Computed values

When an O atom (neighbours Ga at 1.89 Å (which has 6 O), Ga at 1.89 Å (4 O), Ga at 1.94 Å (4 O)) in amorphous oxide of Ga and Zn in the atomic ratio 5:1 (defect-free, quenched sample 6, 1 eV broadening, energy scale calibrated to ZnO's measured peak) is calculated with LAK with a full core hole on r²SCAN geometries (remark: such values missed their lab check; a learned potential made the glass), the O K-edge onset energy (σ = 0.25 Mb) is 532.34 eV, the O K-edge XAS intensity-weighted average energy (IWAE, 528–548 eV) is 538.97 eV, the X-ray absorption peak energy Ep (O K edge, 1st of 3 peaks) is 535.4 eV, the E_peak (O K-edge XAS, 2nd of 3 peaks) is 542.7 eV and the energy of the 3rd of 3 peaks in the O K-edge XAS spectrum is 546.9 eV.